Calculated properties

With DD-PBE0 on HSE06 geometries, we obtain for a N-for-O substitution complexed with a N-for-O substitution in rutile germanium dioxide (charge -1, spin 1/2, about C1 symmetry, nucleus: Ge with 2 N at 1.83 to 1.91 Å and 4 O at 1.89 to 2.00 Å, 1.91 Å from the atom with the most spin) a nuclear quadrupole coupling constant C_Q of ⁷³Ge of -33.5 MHz and an atomic spin population (Voronoi partitioning) of -0.009 electrons.